Simulation summary

## Nb3Co8Pt (space group P3m1), at 9 GPa
PBEsol results
net magnetic moment μ: 0.12 μB/atom

## hexagonal plutonium germanide (PuGe2) (space group P6/mmm)
LDA results
remark: not the ground state
density of states N(E) averaged over approximately E_F ± 0.2 eV: 2.406 states/eV per atom
Fermi-surface average of v_F: 1.217 10⁵ m/s
spin polarisation in the vicinity of the Fermi level: 77.79 %
maximum local spin moment: 4.943 μB